Computed values

underdense amorphous InGaZnO4 of density 5.53 g/cm³, O atom (neighbours Zn at 1.87 Å (which has 3 O), Zn at 2.02 Å (4 O), In at 2.13 Å (6 O); 2.38 Å from the defect) with the most spin in its sphere at interstitial H (charge 0; as H on metal; nearest metals Zn at 1.7 Å, Zn at 1.8 Å, Ga at 2.6 Å, Ga at 3.3 Å and Zn at 3.3 Å) / LAK on r2SCAN geometries (remark: a learned potential made the glass; this form is never the stable one in HSE06) / net s spin on the atom (in its PAW sphere) 0.008 electrons / net p spin on the atom (in its PAW sphere) 0.270 electrons